DFT results

RuCp2–CH3CH2I–H2 thermal Ru ALD process on Ru(0001), doses: 10 Pa for 2 s then 100 Pa for 10 s then 100 Pa for 10 s, with 5 s purges | a mean-field microkinetic model on RPBE//rev-vdW-DF2 (worse than guessing on published processes) (remark: this model missed its lab check; the model has no sink for the precursor's carbon, so any that stays limits growth; no growth of Ru, with solid C favoured; that may be false, as this functional puts deposition too far uphill) | net Ru growth per cycle (200 °C) 0.00 atoms/nm² | net Ru growth per cycle (300 °C) 0.00 atoms/nm² | net Ru growth per cycle (400 °C) 0.00 atoms/nm²